Calculated properties

3C-SiC (F-43m), Cu on Si's site, 3C polytype, charge +1, spin 1, about C3v symmetry, nucleus: Si with 4 C at 1.88 to 1.89 Å, 3.06 Å from the atom with the most spin, mean of 3 alike; HSE06 (remark: the isotropic part lacks core polarization); ²⁹Si isotropic hyperfine coupling constant 9.11 MHz; ²⁹Si anisotropic hyperfine parameter b (with A∥ = a + 2b) 0.18 MHz
α-quartz silica, K(i)–Ge(Si) pair, charge 0, spin 1/2, about C1 symmetry, nucleus: Si with 4 O at 1.60 to 1.65 Å, 3.3 Å from the atom with the most spin; PBEsol on HSE06 geometries (remark: this charge is never the stable one; the isotropic part lacks core polarization); ²⁹Si isotropic hyperfine coupling constant -8.09 MHz; ²⁹Si anisotropic hyperfine parameter b (with A∥ = a + 2b) -0.79 MHz
diamond cubic Si (Fd-3m), Bi on Si's site next to a vacancy of Si, charge 0, spin 1/2, about Cs symmetry, nucleus: Si with 4 Si at 2.36 Å, 6.66 Å from the atom with the most spin; HSE06 (remark: the ground state is unsure; may be spin-contaminated; rough, as it's sensitive to the k-mesh; the isotropic part lacks core polarization); ²⁹Si isotropic hyperfine coupling constant 23.2 MHz; ²⁹Si anisotropic hyperfine parameter b (with A∥ = a + 2b) 4.21 MHz
β-silicon nitride, Y(Si), charge -2, spin 1/2, about Cs symmetry, nucleus: Si with 4 N at 1.72 to 1.73 Å, 7.54 Å from the atom with the most spin; HSE06 (remark: this charge is never the stable one; the isotropic part lacks core polarization); ²⁹Si isotropic hyperfine coupling constant -10.2 MHz; ²⁹Si anisotropic hyperfine parameter b (with A∥ = a + 2b) -0.55 MHz
Si2N2O (Cmc21), C on N's site next to O on N's site, charge +1, spin 1/2, about C1 symmetry, nucleus: Si with 1 O at 1.61 Å, 2 N at 1.72 to 1.73 Å and 1 C at 1.81 Å, 1.81 Å from the atom with the most spin; PBEsol on HSE06 geometries (remark: the isotropic part lacks core polarization); ²⁹Si isotropic hyperfine coupling constant 26.5 MHz; ²⁹Si anisotropic hyperfine parameter b (with A∥ = a + 2b) -0.92 MHz